{"formula": "barium zincate", "sg": "P3₁21, trigonal", "case": "uniaxially strained by -2% along [11̄00]", "xc": "PET-MAD-S 1.6 (machine-learned potential)", "remark": "without LO-TO splitting", "highest-frequency Γ mode without LO–TO splitting [cm⁻¹]": 648}
{"formula": "In₃PBi₂", "sg": "P3m1, trigonal", "xc": "PBEsol", "remark": "without LO-TO splitting", "highest-frequency Γ mode without LO–TO splitting [cm⁻¹]": 279}
{"formula": "Ga2Al2P3As", "sg": "P3m1", "xc": "PBEsol", "remark": "without LO-TO splitting", "highest-frequency Γ mode without LO–TO splitting [cm⁻¹]": 441}
{"formula": "SrCuGe2", "sg": "R-3m", "xc": "MACE-MPA-0 (machine-learned potential)", "remark": "without LO-TO splitting", "highest-frequency Γ mode without LO–TO splitting [cm⁻¹]": 178}
{"formula": "Au₂AgIn₂Sn", "sg": "P4̄m2, tetragonal", "case": "(001) plane strained biaxially by -2.25%, remaining dimensions unchanged", "xc": "HSE12s", "remark": "without LO-TO splitting", "highest-frequency Γ mode without LO–TO splitting [cm⁻¹]": 162}
{"formula": "Ba2Ca2Au4As3P", "sg": "Cm", "case": "at 1 GPa", "xc": "PBEsol", "remark": "without LO-TO splitting", "highest-frequency Γ mode without LO–TO splitting [cm⁻¹]": 276}
{"formula": "B5N3PAs", "sg": "Imm2", "case": "at 2 GPa", "xc": "PBEsol", "remark": "without LO-TO splitting", "highest-frequency Γ mode without LO–TO splitting [cm⁻¹]": 1028}
{"formula": "LaTiC", "sg": "Pmmn, orthorhombic", "xc": "PET-OMat-S (machine-learned potential)", "remark": "without LO-TO splitting", "highest-frequency Γ mode without LO–TO splitting [cm⁻¹]": 535}